Formula; Symmetry; Functional; Remark; Enthalpy of mixing ΔH_mix from the Amm2 end members Hf₃Nb₅N₈ and Hf₃Nb₅C₈ [meV per atom]
Nb₅Hf₃C₂N₆; #38; PET-MAD-S 1.6 (machine-learned potential); doubtful: the cell and its end members may not have kept one structure; -24.84